Q: What does rev-vdW-DF2 give for N$_{2}$H$_{4}$* → NH$_{2}$NH* + H* on Rh(211) precovered with 1.7 hfac nm⁻² (1.78 nm² cell, hfac: hexafluoroacetylacetonate) (remark: this method missed its lab check on clean surfaces' barriers; the layer rearranges into a higher form than its reference, and a lower one may exist; the layer has a lower arrangement that the search missed; the barrier may be too high, as the path starts above the reactants' lowest state; the search may have missed a lower arrangement of the layer)?
A: The activation energy from the adsorbed reactant is 1.32 eV and the E$_{a}$,rev (from separately adsorbed products) is 1.18 eV.

Q: What does HSE give for HfO$_{2}$ (polar orthorhombic, No. 29) doped with Al on 6.25% of cation sites and H on 3.12% of anion sites (relaxed lattice parameters and positions (zero stress), one Hf$_{30}$Al$_{2}$O$_{62}$H$_{2}$ SQS, no configurational averaging)?
A: The one third of the trace of the static dielectric tensor at fixed strain is 21.0, the ε$_{11}$^S (static, a = long axis) is 18.1, the constant-strain static dielectric constant, b-axis component is 22.7 and the static dielectric tensor component ε$_{33}$ at fixed strain, with 3 along the polar axis c is 22.2.

Q: What does LAK on r²SCAN geometries give for an O atom (bonded to 1 In and 2 Ga; 2.71 Å from the defect) at an O vacancy holding one H (charge -1; as H on metal; the missing O was bonded to 1 In and 2 Ga; nearest metals Ga at 1.7 Å, Ga at 2.1 Å, Ga at 2.5 Å, In at 3.2 Å and In at 3.4 Å) in a-InGaZnO (In:Ga:Zn = 1:2:1) (remark: such values missed their lab check; a learned potential made the glass; metals trap two of the electrons, and in HSE06 such forms are almost never as stable as charge +1; includes a lasting rearrangement of the glass)?
A: The ¹⁷O C_Q is 5.27 MHz.

Task: estimate the PBEsol at r²SCAN's lattice result for the sodium–nitrogen complex (NaMg–NO) in MgO (magnesia) (Fm$\bar{3}$m, no. 225) (charge +4, Cs symmetry, local vibrational mode: the 3rd highest of 3) (remark: its lab check passed, but had no case like this).
Answer: vibrational frequency in the harmonic approximation 762 cm⁻¹

Task: estimate the HSE result for Cd on Ti's site in tetragonal SrTiO3 (I4/mcm) (net spin 1 μB at charge -1 and 0 μB at charge -2) (remark: one charge is never the lowest (negative U); depends on the cell's size; may include a distortion of the host itself; from an extrapolated curve; such barriers missed their lab check, and real ones can be far lower).
Answer: electron capture barrier from Marcus theory (initial charge state -1) 0.40 eV, classical barrier for hole capture at charge state -2 (configuration-coordinate diagram) 0.15 eV and activation barrier for capture of a hole at charge -2, Marcus model 0.16 eV

Q: What does r²SCAN give for the C vacancy at the Lomer dislocation in C (carbon) (Fd$\bar{3}$m, no. 227) (Burgers vector 1/2⟨110⟩, line along ⟨110⟩, glide plane (001), core structure: 5/7 ring, one defect per 10.1 Å of line) (remark: the crystal between the cell's cores is strongly sheared)?
A: The distance of the lowest-energy site from the dislocation core centre, charge state -1 is 1.6 Å and the excess Voronoi cell volume in the defect-free core at its preferred segregation site (charge state -1) is 29.4 %.

Q: What does r²SCAN give for InP (F-43m) with 6.25% of the In atoms replaced by Sc (1.2×10²¹ cm⁻³) (neutral dopant superlattice, r2SCAN+rVV10 cell parameters of the undoped host) (remark: not checked against measurements)?
A: The mean lattice strain Δa/a on cell relaxation is 0.047 %, the dopant-induced linear strain normalized to dopant density is 0.38 Å³ and the calculated band gap change due to dopant-induced lattice strain alone is -0.008 eV.

Q: What does ωB97M-V//r²SCAN+rVV10 give for the reaction O-Hf(C5H5)(NMe2)2* + H2O → O-Hf(C5H5)(NMe2)(OH)* + HNMe2 (co-reactant's ligand exchange; following O-H* + HfCp(NMe2)3 → O-Hf(C5H5)(NMe2)2* + HNMe2; the grafted Hf is bonded to two O and one OH of the surface) on hydroxylated monoclinic ZrO2(001), with 7.5 bridging OH per nm² (1.07 nm² cell) (remark: not checked against measurements)?
A: The E$_{ads}$ before reaction (negative = bound) is -0.94 eV, the reaction energy with both reactants and products at infinite separation is -0.42 eV, the energy of the separated products relative to the separated reactants, at the best site found is -1.03 eV, the energy of the adsorbed products relative to the separated reactants, before desorption is -0.61 eV and the product desorption energy is 0.19 eV.

Q: What does optB86b-vdW on r²SCAN geometries give for gold on the ruthenium site (AuRu) in RuSi (ruthenium monosilicide) (Pm$\bar{3}$m, no. 221) (remark: not checked against measurements; may not be converged with the cell's size)?
A: The Au impurity formation energy, referenced to bulk Au and bulk Ru is 3.47 eV.

Task: estimate the r²SCAN result for germanium on the titanium site (GeTi) in Ti$_{3}$SiC$_{2}$ (titanium silicocarbide) (P6$_{3}$/mmc, no. 194) (energetically preferred site among the inequivalent ones).
Answer: Bader charge on Ge 0.96 e, μ(Ge) 0 μB, relaxation volume ΔV$_{rel}$ 1.3 Å³ and minimum Ge-C distance 2.04 Å

Q: What does r²SCAN+rVV10 give for a shorted capacitor of tetragonal (P4mm) PbZr0.5Ti0.5O3 (001) between TiN(001) electrodes (16 cation planes thick, ending in (Zr,Ti)O2 below and PbO above, ordered alloy, rock-salt TiN strained to fit the film, abrupt single-domain model, polarized toward the top interface, planes counted from the interface that the polarization points away from) (remark: not checked against measurements; the electrode is strained by up to 5.5%)?
A: The mean cation Bader charge q$_{Bader}$ in cation plane 7 is 2.45 e, the mean cation Bader charge q$_{Bader}$ in cation plane 8 is 1.40 e, the mean cation Bader charge q$_{Bader}$ in cation plane 9 is 2.45 e, the mean cation Bader charge q$_{Bader}$ in cation plane 10 is 1.40 e, the mean cation Bader charge q$_{Bader}$ in cation plane 11 is 2.45 e and the mean cation Bader charge q$_{Bader}$ in cation plane 12 is 1.40 e.

Task: estimate the r²SCAN on HSE06 geometries result for Re on Ti's site in rutile TiO2 (P42/mnm) (charge 0, spin 3/2, about D2h symmetry, nucleus: Ti with 6 O at 1.93 to 1.99 Å, 3.57 Å from the atom with the most spin, mean of 4 alike).
Answer: integrated spin magnetization in the atom's Voronoi volume 0.039 electrons